Computed values

With HISS, we obtain for Sc2SbBi (Pbcm) a calculated band gap of 0.0 eV.

Calculations on Co2AlSiGe (Cm) with PBEsol+DMFT yield a largest lasting moment of a d shell in the paramagnet of 0.070 μB, a largest instantaneous moment of a d shell of 1.303 μB and a mass enhancement of the quasiparticles of 1.212.